{"compound": "hafnium molybdenum germanide HfMoGe", "space_group": "#157", "system": "neutral vacancy on the Ge sublattice (VGe) (next to 3 Hf and 6 Mo), 27-atom cell, μi = μi(pure element)", "method": "PET-OMat-S (machine-learned potential)", "formation enthalpy [eV]": 3.2}
{"compound": "Ru-Zn compound RuZn4", "space_group": "#87", "method": "MACE-MPA-0 (machine-learned potential)", "C44 [GPa]": 72.12, "Poisson's ratio (Voigt–Reuss–Hill average)": 0.350, "isotropic aggregate VP [km s⁻¹]": 4.014, "aggregate shear-wave velocity VS [km s⁻¹]": 1.927, "Debye temperature from elastic wave velocities [K]": 267.1}